Calculated properties

[PET-OMAD-S (machine-learned potential)] Pt2Mo-type VNi2 (space group Immm), biaxially strained by -1.6% in the (001) plane (remark: without LO-TO splitting): top zone-centre optical mode = 292 1/cm